DFT results

Within PBEsol, the (100) surface of CuAsSe2 (space group Pna21) (3.8 Å film) is found to have a γ_surf of 0.11 J m-2. Within HSE06, the point defect Mg_Cu in FrCu3S2 (space group P-3m1) (1 in 18) is found to have a computed maximum bandgap in the neighbourhood of the Fermi energy of 2.120 eV, a computed ε(lowest unoccupied) − ε(highest occupied) of 0.368 eV and a maximum local spin moment of 0.113 Bohr magnetons. Ti6CuNi (space group P4/mmm) was studied in HSE06 (remark: doubtful: it includes the strain energy of another functional's geometry), where its mixing energy relative to Ti3Cu and Ti3Ni in the P4/mmm structure equals 15.68 meV per atom. Within PBEsol, the (100) LaPdZnGe2 surface (space group I-4m2) (6.3 Å film) (remark: doubtful: the cell's symmetry or starting geometry may have kept it from a lower structure) is found to have an E_vac − EF of 4.05 eV. Within PBEsol, Na2FeGeS4 (space group I-4) is found to have a computed ε(lowest unoccupied) − ε(highest occupied) of 0.044 eV. Within HSE06, Sc4ZrAg5 (space group P4/mmm) (remark: doubtful: it includes the strain energy of another functional's geometry) is found to have a formation energy of -0.21 eV atom⁻¹. the (10-10) V6Au surface (space group R-3) (16.1 Å film) was studied in PBEsol, where its γ_surf equals 2.56 J m-2. Within r²SCAN, CaMg3Cu3 (space group P6_3/m) is found to have a formation energy of -0.04 eV atom⁻¹. Within HSE06, the (100) CaPdGa2Ge surface (space group I4mm) (6.2 Å film) is found to have a computed electronic band gap of 0.00 eV. Mg9LaRh3 (space group P-1) was studied in HSE06, where its density of states within about 0.4 eV of the Fermi energy equals 0.491 states/eV per atom. Re substituting for Hf (12-fold site) in Hf5Te4 (space group I4/m) (1 in 15) was studied in PET-OMat-S (machine-learned potential), where its energy of substitution equals 0.73 eV. Within r²SCAN, the (010) Nb3WMo6 surface (space group P2_1/m) (8.9 Å film) is found to have an E_vac − EF of 4.46 eV.